## NiSi (Pnma, #62), $\mathrm{Cl_{i}}$ diffusion, at rest Cl takes a site of Si and pushes that atom out, at the highest saddle for diffusion along [100], Cl next to 2 Ni and 2 Si, host Si displaced off the lattice sites
r2SCAN results
closest Cl-Ni contact: 2.03 Å
closest Cl-Si contact: 2.12 Å
distance from Cl to the nearest ideal Si lattice site (vacant): 1.29 Å
Cl hop length: 2.27 Å

## a-GaZnO (Ga:Zn = 2:1), O atom (neighbours Ga at 1.84 Å (which has 4 O), Ga at 1.89 Å (3 O), Ga at 2.06 Å (5 O); 2.91 Å from the defect) at an O vacancy (charge +1; the missing O was bonded to 2 Ga and 1 Zn; nearest metals Zn at 1.6 Å, Ga at 1.7 Å, Ga at 2.7 Å, Ga at 3.2 Å and Ga at 3.5 Å)
HSE06 on r2SCAN geometries results
remark: not checked against measurements; a learned potential made the glass; this form is never the stable one in HSE06
¹⁷O isotropic hyperfine coupling constant: -28.3 MHz
¹⁷O hyperfine tensor eigenvalue closest to zero: -10.0 MHz
intermediate-magnitude principal component of the oxygen-17 hyperfine interaction: -10.7 MHz
principal value of A(¹⁷O) with the largest magnitude: -64.3 MHz

## gas-phase protolysis Rh(cod)Cp + HCOOH → Rh(HCOO)(cod) + CpH, cod: 1,5-cyclooctadiene
transition-state theory with Eckart tunneling on r2SCAN-D4//ωB97X-D3(BJ) results
remark: the same calculation in ωB97M-V missed its lab check on rates; part of the path wasn't followed, so the barrier may be higher
log10 k at 100 °C (high-pressure limit, k in cm³ molecule⁻¹ s⁻¹): -25.3
log10 k at 200 °C (high-pressure limit, k in cm³ molecule⁻¹ s⁻¹): -23.2
log10 k at 300 °C (high-pressure limit, k in cm³ molecule⁻¹ s⁻¹): -21.8
log10 k at 400 °C (high-pressure limit, k in cm³ molecule⁻¹ s⁻¹): -20.8

## a-SiO$_2$ slab with 4.1 surface OH per nm², bis(ethylcyclopentadienyl)ruthenium adsorbed on a full inhibitor layer of butyltrihydroxysilane (bound by Si(nBu)(OH)3 + H* → SiC4H11O2* + H2O; 2.8 per nm²), less one molecule per cell,, 1.45 nm² surface unit cell, gas-phase pressure of 10 Pa
transition-state theory on rev-vdW-DF2//r2SCAN+rVV10 results
remark: not checked against measurements; one patch of a glass that a learned potential made; the slab has a lower form; with estimated vibrations
log10 of the equilibrium fractional coverage by the intact molecule at 250 °C, ignoring reactions: -5.8

## rutile-phase TiO$_2$ with 3 gallium substituted for titanium and 1 interstitial gallium for every 12 formula units, lowest-energy configuration in the search, zero-stress geometry, symmetry P1, a ≤ b along the parent rutile axes
r2SCAN+rVV10 results
remark: not checked against measurements; the rutile cell can't hold a distortion that may lower it
lattice parameter a: 4.591 Å
b-axis length: 4.705 Å
lattice constant c: 2.943 Å
volume per f.u.: 31.79 Å3
maximum deviation of the cell angles from 90°: 0.1 °

## TS for the homogeneous vapor-phase exchange of ligands that converts WBr₅ and Si₂H₆ into WHBr₄ and SiH₃SiH₂Br, doublet reaction channel
ωB97X-D3(BJ) results
Si···Br separation in the nascent bond: 2.50 Å
Mayer bond order between the bond-forming Si and Br atoms: 0.62

## bare W(110), ordered monolayer of the thiol C12H10S (R-SH → RS* + ½ H2, R = biphenyl-4-yl), 4.72 molecules per nm², 2 per cell
optB88-vdW on rev-vdW-DF2 geometries results
remark: not checked against measurements
reaction energy per molecule relative to the uncoated surface and gas-phase molecules (negative = favorable): -3.28 eV

## antiparallel SnS$_2$/H-MoTe$_2$ heterobilayer with AbA BaC stacking (SnS$_2$ on top), stacking notation starts at the bottom, capitals mark anions, common in-plane lattice imposed on the layers
rev-vdW-DF2 in Quantum ESPRESSO on VASP's geometries results
remark: not checked against measurements; rough, as the gap is nearly or fully closed
potential step (top vacuum minus bottom vacuum): -243.7 mV

## Cu (Fm$\bar{3}$m, #225), freestanding 0.72-nm-thick (100)-oriented thin film, 4 ML thick
r2SCAN results
N(E$_F$): 0.327 states/(eV atom)

## amorphous InGaZnO$_4$ with an areal OH density of 6.9 groups/nm², reaction O-H* + HfCl4 → O-HfCl3* + HCl (first ligand exchange), surface cell area 1.16 nm²
HSE06-D3(BJ)//r2SCAN+rVV10 results
remark: not checked against measurements; a more strongly bound state lies off this path; one patch of a glass that a learned potential made
adsorption energy prior to reaction, negative for binding: -2.83 eV

## Mo$_3$Al (Pm$\bar{3}$n, #223), freestanding 0.75-nm-thick (111)-oriented thin film, 11 atomic layers, symmetric Al termination
PBEsol on rescaled r2SCAN geometries results
remark: not checked against measurements
E − E$_{bulk}$ per atom (0 K, μ of excess atoms set to that of metallic Al): 0.768 eV/atom
0 K surface excess energy per nominal area with a metallic Al reservoir for off-stoichiometric atoms: 3.08 J/m²

## RuSb (Pnma, #62), structure optimized with r2SCAN, axes chosen so that c > a > b
HSE06 results
ballistic-limit conductance per cross-sectional area, current crossing the (111) plane: 0.617 ×10¹⁵ S/m²